Sn₂SbVO₆ (Amm2), at the lattice parameters of Sn₂SbNbO₆
functional: rev-vdW-DF2
remark: doubtful
hole eff. mass (directional harmonic avg.): 1.665 m_e

BiSb₅Se₂Te₇, nanosheet
functional: r²SCAN
hole eff. mass (directional harmonic avg.): 0.442 m_e

Lu₂NAs (P3m1)
functional: PBEsol
remark: doubtful
hole eff. mass (directional harmonic avg.): 1.026 m_e

In2Si2O7 (C2/m), +2% biaxial strain in the (001) plane, other dimensions held
functional: PBE
remark: doubtful
hole eff. mass (directional harmonic avg.): 4.787 m_e

Sc2I3Br3 (R3)
functional: r²SCAN+D3(BJ)
hole eff. mass (directional harmonic avg.): 0.712 m_e

Zr₂CaBaO₆ (Fm-3m)
functional: PBEsol
remark: doubtful
hole eff. mass (directional harmonic avg.): 1.214 m_e

Ga3AlAs4 (Amm2)
functional: r²SCAN
hole eff. mass (directional harmonic avg.): 0.122 m_e

AlGa₃P₃As (Cm), +1% biaxial strain parallel to (001)
functional: PBE
hole eff. mass (directional harmonic avg.): 0.199 m_e
strain energy per atom: 1.779 meV atom⁻¹
mean in-plane stress σ∥ (positive = tensile): 1.404 GPa

BiGaO3 (R3c), -1.5% biaxial strain in the (0001) plane
functional: PBEsol
hole eff. mass (directional harmonic avg.): 1.536 m_e
strain energy per atom: 6.389 meV atom⁻¹
mean in-plane stress σ∥ (positive = tensile): -5.430 GPa

zinc-blende ZnS (F-43m), +2.4% biaxial strain parallel to (001)
functional: PBE
hole eff. mass (directional harmonic avg.): 0.367 m_e
strain energy per atom: 6.110 meV atom⁻¹
mean in-plane stress σ∥ (positive = tensile): 1.967 GPa
experiment: unstrained ZnS (zincblende, F-43m): hole mass 0.59 m_e (300 K)

Sc2YAlN4 (Cm)
functional: LDA
remark: doubtful: the gap is so narrow that the bands may be inverted
hole eff. mass (directional harmonic avg.): 0.476 m_e

TiHfSr₂O₆ (Pmm2)
functional: PBEsol
remark: doubtful
hole eff. mass (directional harmonic avg.): 1.387 m_e

BaSr2TiMoO8 (R3m)
functional: PBEsol
remark: doubtful
hole eff. mass (directional harmonic avg.): 1.535 m_e

Al₃In₂Sc₃N₈ (Cm), ordered, space group Cm, 67% unlike pairs
functional: LDA
hole eff. mass (directional harmonic avg.): 0.601 m_e

AlInO₃ (R3m), -2% biaxial strain parallel to (11-20)
functional: AM05
remark: doubtful
hole eff. mass (directional harmonic avg.): 1.601 m_e

titanium orthosilicate (TiSiO₄) (I4₁md), at the lattice parameters of GeSiO₄
functional: r²SCAN
hole eff. mass (directional harmonic avg.): 1.595 m_e

Cs2O (R-3m)
functional: vdW-DF2
remark: doubtful: it relaxed to a cell whose proportions differ from the given one's by over 8%
hole eff. mass (directional harmonic avg.): 2.874 m_e

Ti₂ZrHfO₈ (Pmm2)
functional: r²SCAN+D3(BJ)-ATM
hole eff. mass (directional harmonic avg.): 2.039 m_e

Ge₃ZrO₈ (P-4m2)
functional: r²SCAN
remark: doubtful
hole eff. mass (directional harmonic avg.): 2.517 m_e

tin nitride (Sn₃N₄) (P31c)
functional: PBE+D3
remark: doubtful
hole eff. mass (directional harmonic avg.): 1.501 m_e

GeSi₇C₈ (Pm), at the lattice parameters of SnSi₇C₈
functional: TPSS
hole eff. mass (directional harmonic avg.): 0.630 m_e

Sn₂Ba₃ (P4₃2₁2)
functional: PBE+D3(BJ)
hole eff. mass (directional harmonic avg.): 0.834 m_e

Be₂LiBO₃F₂ (R32)
functional: PBE+D3(BJ)
remark: doubtful
hole eff. mass (directional harmonic avg.): 2.364 m_e

BiNaSSe (I4₁md), -1% biaxial strain parallel to (110)
functional: PBEsol
hole eff. mass (directional harmonic avg.): 0.141 m_e
strain energy per atom: 1.326 meV atom⁻¹
mean in-plane stress σ∥ (positive = tensile): -0.756 GPa